Simulation summary

With MACE-MPA-0+D3(BJ) (machine-learned potential), we obtain for the neutral indium vacancy (VIn) (site 3 of 6) in In6AlAs2Sb5 (space group Cm) (relative to the pure elements, supercell of 42 atoms) a formation enthalpy of 0.97 eV.
With HISS, we obtain for TaTi2NbAl4 (space group I4/mmm) a DOS near EF (about ±0.4 eV) of 0.419 states/eV per atom.
With r2SCAN, we obtain for Fe substituting for Ni in Ni2Zn3Ge (space group Fd-3m) (1 in 8) a substitution energy E_sub of 1.00 eV.
Calculations on copper substituting for cobalt (CuCo) (next to 6 Co, 3 Rh and 3 Ru) in Ru5Rh3Co4 (space group P3m1) (25% Cu doping) with PBEsol yield a length of lattice vector a of 2.653 angstrom, a lattice constant c of 24.91 angstrom, a doped-site bond distance d_avg, averaged over the 12 nearest neighbours of 2.642 angstrom and a volume change per atom of 0.920 %.
With PBEsol, we obtain for the neutral lead vacancy (VPb) in cesium lead fluoride (CsPbF3) (space group R3c) (relative to the pure elements, supercell of 30 atoms) a formation enthalpy of 3.85 eV.
Calculations on Y2SiS (space group I41/amd) with HSEsol yield a DOS near EF (about ±0.4 eV) of 0.149 states/eV per atom.
Calculations on ScTi3Co6Ni2 (space group R3m) with r2SCAN (remark: doubtful: the cell and its end members may not have kept one structure) yield an excess enthalpy over a mechanical mixture of R3m ScTi3Co8 and R3m ScTi3Ni8 of -88.60 meV atom⁻¹.
With HSE06, we obtain for a (10-11) slab of MgSnP (~8 Å thick, indexed on the ordered crystal's axes) a computed band gap of 0.00 eV.
Calculations on neutral interstitial argon (Ar_i) in Nb6Mn3O11 (space group P-3m1) (40 atoms per supercell) with sX-LDA (remark: not the ground state) yield a computed largest gap near EF of 0.887 eV, a computed energy gap between occupied and unoccupied states of 0.887 eV, a net spin magnetic moment per cell of 30 Bohr magnetons and a largest on-site spin moment of 4.697 Bohr magnetons.
Calculations on the (100) surface plane of Pt4Ni3Ga (space group I4/mmm) (thickness t = 7.7 Å) with HSE12s (remark: doubtful: the cells may be in different spin or electronic states, so their differences needn't come from the stated change) yield a net magnetization of 0.58 Bohr magnetons per atom.
With PBEsol, we obtain for beryllium substituting for oxygen (BeO) (site 1 of 2) in BaNi4O8 (space group R-3m) (sublattice concentration 1/16) (remark: doubtful: the cell isn't fully relaxed) a substitution energy E_sub of -0.31 eV.
With r2SCAN, we obtain for the (100) surface plane of B3N2As (space group I-4m2) (thickness t = 7.1 Å) an E_surf of 0.58 J/m².
With DD-r²SCANH, we obtain for Zr substituting for Bi in AgP2BiS6 (space group P-1) (1 in 4) a computed energy gap between occupied and unoccupied states of 1.180 eV, a net spin magnetic moment per cell of 1 Bohr magnetons and a largest on-site spin moment of 0.563 Bohr magnetons.
Calculations on MgPb2I6 (space group C2/m) with HSE06+D3 yield a volume per atom of 41.7 Å^3/atom.
Calculations on zirconium substituting for scandium (ZrSc) in LaSc2Ga2 (space group I4/mmm) (sublattice concentration 1/10) with r²SCAN+SOC (remark: doubtful: it includes the strain energy of another functional's geometry) yield a substitution energy E_sub of 0.35 eV.
Calculations on the (100) surface plane of BaAu2GaAl (space group I-4m2) (thickness t = 6.7 Å) with HSE06 yield a workfunction of 3.23 eV.
With HSE03, we obtain for Fr2TaCl6 (space group Fm-3m) a DOS near EF (about ±0.4 eV) of 0.844 states/eV per atom.
Calculations on SnGe2SiTe5S3 (space group P1) with MACE-MPA-0+D3(BJ) (machine-learned potential) yield a bulk modulus B0 of 28 GPa.
With PBEsol, we obtain for a (100) slab of lanthanum cobalt oxyphosphide (LaCoPO) (about 10 Å thick, with lutetium in place of the outermost lanthanum) a computed band gap of 0.00 eV.
With optB86b-vdW, we obtain for the (11-20) surface plane of ordered Sn0.25Ge0.75 (space group R3m) (H-passivated thin film, t = 8.3 Å) (remark: doubtful: it includes the strain energy of another functional's geometry) a surface energy referenced to the bulk and molecular H2 of 0.537 J/m².
Calculations on As substituting for S (5-fold site) in SrSnS3 (space group Cmcm) (1 in 18) with PBEsol (remark: doubtful: it relaxed to a cell whose proportions differ from the given one's by over 8%) yield a computed energy gap between occupied and unoccupied states of 0.000 eV.
Calculations on bismuth substituting for molybdenum (BiMo) in W2MoTe6 (space group P-6m2) (sublattice concentration 1/4) with PBEsol+SOC (remark: doubtful: the moment doesn't fit the electron count, so bands are partly filled on this k-mesh) yield a net spin magnetic moment per cell of 1.562 Bohr magnetons, a largest on-site spin moment of 0.266 Bohr magnetons and a largest absolute orbital contribution to an atom's magnetic moment of 0.048 Bohr magnetons.
Calculations on HfTi2Si3 (space group C2) with SevenNet-0 (machine-learned potential) yield a bulk modulus B0 of 131 GPa.
With HSE06, we obtain for a (010) slab of IrAsTe (about 12 Å thick, with sulfur in place of the outermost tellurium) a computed band gap of 1.46 eV.
With PBEsol, we obtain for the neutral palladium vacancy (VPd) (site 3 of 5) in ZrPd12Bi3 (space group P4/mmm) (32 atoms per supercell) (remark: doubtful: the average over energy may be far from the value at the Fermi level itself, and can even change the other way) a DOS near EF (about ±0.4 eV) of 0.518 states/eV per atom.
With r2SCAN, we obtain for cadmium substituting for palladium (CdPd) (site 2 of 3) in Mg2Pd3Sn2 (space group R3m) (sublattice concentration 1/12) (remark: doubtful) a substitution energy E_sub of 1.91 eV.
With r²SCAN+D4, we obtain for the (010) surface plane of tellurium dioxide (TeO2) (space group Fdd2) (thickness t = 13.2 Å) a computed band gap of 3.57 eV. In the lab, bulk TeO2 (α, P41212) shows an optical gap of 3.75 eV.
Calculations on ordered RuAl1.5Ga0.5 (space group C2) with PET-OMat-S+D3(BJ) (machine-learned potential) yield a bulk modulus B0 of 177 GPa.
With r²SCAN+D3(BJ)-ATM, we obtain for the (11-20) surface plane of Ba2SrAg (space group R3m) (thickness t = 9.0 Å) an E_surf of 0.46 J/m².
Calculations on MgScPt4Si2 (space group Amm2) with PBEsol yield a DOS near EF (about ±0.4 eV) of 0.298 states/eV per atom.
With MS-PBEl, we obtain for the (100) surface plane of YbNi2P2 (space group I4/mmm) (thickness t = 11.5 Å) a workfunction of 3.89 eV.
Calculations on Sc4BBi2 (space group I4/mmm) with SevenNet-l3i5 (machine-learned potential) yield a lowest zone-center optical phonon frequency (negative if imaginary) of 58.87 cm^-1.